DFT results

| Compound | Space group | Case | Theory | Remark | Result |
|---|---|---|---|---|---|
| YAg | Cmcm | - | HSE | - | min. optical phonon freq. at Γ (imag. as negative) 86.71 1/cm |
| Ta$_{2}$NbRu | P4/mmm, #123 | - | rev-vdW-DF2 | - | min. optical phonon freq. at Γ (imag. as negative) 117.5 1/cm |
| Rb$_{2}$Ag$_{2}$SeTe | P$\bar{6}$m2, #187 | - | GGA-PBEsol | - | min. optical phonon freq. at Γ (imag. as negative) 38.85 1/cm |
| ordered CdS$_{0.6}$Se$_{0.4}$ | R3m, #160 | - | r²SCAN | - | min. optical phonon freq. at Γ (imag. as negative) 26.34 1/cm; Tr(κ$_{L}$)/3 at room temperature 6.308 W/m·K; lattice thermal conductivity perpendicular to the c axis at room temperature 6.810 W/m·K; lattice thermal conductivity (κ$_{xx}$ + κ$_{yy}$ + κ$_{zz}$)/3 at room temperature with one isotope per element 6.477 W/m·K |
| CaSn$_{2}$S$_{3}$ | P$\bar{3}$m1, #164 | on the lattice of CaSn2Se3 | r²SCAN | - | min. optical phonon freq. at Γ (imag. as negative) -78.86 1/cm |
| MgCuInSn | P3m1, #156 | - | GGA-PBEsol | - | min. optical phonon freq. at Γ (imag. as negative) 84.38 1/cm; e-ph resistivity at room temperature (I ∥ ab) 12.87 μΩ·cm; e-ph resistivity at room temperature (I ∥ c) 14.61 μΩ·cm; electron-phonon coupling constant λ 0.385; 300 K electron mean free path 12.21 nm |
| Cr3Si-type Ti$_{3}$Pt | - | -2% biaxial strain in the (111) plane | r²SCAN | - | min. optical phonon freq. at Γ (imag. as negative) 115.0 1/cm |
| Cd$_{3}$ZnSeTe$_{3}$ | R3m, #160 | -2.25% biaxial strain in the (10-10) plane, other dimensions held | SevenNet-0 (machine-learned potential) | - | min. optical phonon freq. at Γ (imag. as negative) 21.12 1/cm |
| Y$_{3}$Zn$_{2}$In | P4/mmm, #123 | - | r²SCAN | - | min. optical phonon freq. at Γ (imag. as negative) 72.25 1/cm |
| open-framework Si (Si24) | - | +1.6% uniaxial strain along [010], other dimensions held | HSE | - | min. optical phonon freq. at Γ (imag. as negative) 63.30 1/cm |
| LiSi$_{2}$P$_{3}$ | Imm2, #44 | +2.25% shear strain between [001] and [100] | HSE | - | min. optical phonon freq. at Γ (imag. as negative) 103.6 1/cm |
| InBPAs | P3m1, #156 | - | DFT-LDA | - | min. optical phonon freq. at Γ (imag. as negative) 63.55 1/cm |
| Hf$_{2}$ZrVN$_{4}$ | Pmmm, #47 | - | MACE-MPA-0 (machine-learned potential) | - | min. optical phonon freq. at Γ (imag. as negative) 71.69 1/cm |
| ScRhGa | P$\bar{6}$m2, #187 | - | GGA-PBEsol | - | min. optical phonon freq. at Γ (imag. as negative) 89.47 1/cm |
| Pt$_{2}$PdGa | P4/mmm, #123 | - | GGA-PBEsol | - | min. optical phonon freq. at Γ (imag. as negative) 69.28 1/cm; e-ph resistivity at room temperature (I ∥ ab) 4.470 μΩ·cm; e-ph resistivity at room temperature (I ∥ c) 6.961 μΩ·cm; electron-phonon coupling constant λ 0.189; 300 K electron mean free path 17.55 nm |
| KYS$_{2}$ | R3m, #160 | - | GGA-PBEsol | - | min. optical phonon freq. at Γ (imag. as negative) 95.43 1/cm; relative permittivity ε$_{r}$ (electronic contribution, averaged over directions) 4.972; Tr(κ$_{L}$)/3 at room temperature 4.534 W/m·K; lattice thermal conductivity perpendicular to the c axis at room temperature 5.691 W/m·K; κ$_{ph}$ ∥ c at room temperature 2.219 W/m·K; lattice thermal conductivity (κ$_{xx}$ + κ$_{yy}$ + κ$_{zz}$)/3 at room temperature with one isotope per element 4.566 W/m·K |
| ordered W$_{0.75}$Mo$_{0.25}$ | Cmmm, #65 | - | SevenNet-l3i5 (machine-learned potential) | - | min. optical phonon freq. at Γ (imag. as negative) 51.07 1/cm |
| Mn$_{3}$ZnN antiperovskite | - | - | PET-OMat-S (machine-learned potential) | - | min. optical phonon freq. at Γ (imag. as negative) 181.7 1/cm |
| KAgF$_{6}$ | R$\bar{3}$m, #166 | at 1.5 GPa | GGA-PBEsol | doubtful: two programs disagree under PBEsol | min. optical phonon freq. at Γ (imag. as negative) -67.01 1/cm |
| NaZr$_{2}$BiTe$_{2}$ | R$\bar{3}$m, #166 | - | HSE | - | min. optical phonon freq. at Γ (imag. as negative) 72.09 1/cm |
| Ag$_{2}$SnGeBr$_{6}$ | R3, #146 | - | HSE | - | min. optical phonon freq. at Γ (imag. as negative) 18.84 1/cm |
| Ti3Mo2 | R-3m | +2% biaxial strain in the (0001) plane, other dimensions held | MACE-MPA-0 (machine-learned potential) | - | min. optical phonon freq. at Γ (imag. as negative) 159.3 1/cm |
| GaOCl | P2$_{1}$/m, #11 | - | rVV10 | - | min. optical phonon freq. at Γ (imag. as negative) 54.87 1/cm |
| HgAs$_{2}$ | Fmmm, #69 | - | GGA-PBEsol | - | min. optical phonon freq. at Γ (imag. as negative) 16.66 1/cm |
| TaMoVCrC$_{2}$ | P4mm, #99 | -1% uniaxial strain along [110] | GGA-PBEsol | - | min. optical phonon freq. at Γ (imag. as negative) 143.1 1/cm |
| InGa$_{2}$P$_{2}$Sb | Cm, #8 | - | r²SCAN | - | min. optical phonon freq. at Γ (imag. as negative) 65.98 1/cm; Tr(κ$_{L}$)/3 at room temperature 24.44 W/m·K; lattice thermal conductivity (κ$_{xx}$ + κ$_{yy}$ + κ$_{zz}$)/3 at room temperature with one isotope per element 24.97 W/m·K |
| Pb$_{2}$Bi$_{2}$STe$_{4}$ | R3m, #160 | - | rVV10 | - | min. optical phonon freq. at Γ (imag. as negative) 17.77 1/cm |
| MgZn2SSe2 | I-4m2 | - | PET-OMAD-S (machine-learned potential) | - | min. optical phonon freq. at Γ (imag. as negative) 60.29 1/cm |
| ordered Sr$_{0.5}$Ca$_{0.5}$O | R$\bar{3}$m, #166 | - | GGA-PBEsol | - | min. optical phonon freq. at Γ (imag. as negative) 138.4 1/cm; relative permittivity ε$_{r}$ (electronic contribution, averaged over directions) 3.894; orientation-averaged linear thermal expansion coefficient α$_{L}$(300 K) 12.64 ppm/°C; in-plane (⊥ c) coefficient of linear thermal expansion at room temperature 13.00 ppm/°C; c-axis coefficient of thermal expansion (CTE) at room temperature 11.93 ppm/°C; mean Gruneisen parameter ⟨γ⟩ (300 K) 1.639 |
| CuAlGaS3Br | Cm | +3% shear strain between [001] and [010] | GGA-PBEsol | - | min. optical phonon freq. at Γ (imag. as negative) 50.59 1/cm |
| TiAgBr$_{6}$ | P$\bar{1}$, #2 | - | r²SCAN | - | min. optical phonon freq. at Γ (imag. as negative) 43.68 1/cm |
| AuCoTe$_{2}$ | P6$_{3}$/mmc, #194 | - | r²SCAN | - | min. optical phonon freq. at Γ (imag. as negative) 17.80 1/cm |